crystal	symmetry	system	functional	result
tetragonal CaCu₄Zn₄ (101) surface	I4/m	11.4 Å thick film	LDA	density of states within about 0.2 eV of the Fermi level 0.442 states/eV per atom
GaAlAsSb	Pmm2	(100) surface, 6.3 Å film	HISS	theoretical band gap 0.60 eV
monoclinic Pd₂Au₆Al	C2/m	-	PET-OMat-S (machine-learned potential)	volume 17.0 Å³/atom
rhombohedral AuIn₂Sn₂Sb (11-20) surface	R-3m	10.7 Å thick film	r2SCAN	work function 4.21 eV